Within B3LYP-D4/C-PCM, the third intermediate in the aqueous cleavage of the Ge-N bond of GeF3-NHGe(OH)3 (a cluster model of the oxidised surface of a nitride of Ge) by F⁻ (3 further explicit waters, etchant at 1 mol/L, associative path; at this point: adduct) is found to have an internuclear distance of the scissile Ge–N bond to the leaving group of 2.043 angstrom, a Ge–O bond distance (new bond) of 1.873 angstrom and an entering group–reaction centre–leaving group bond angle of 87 deg.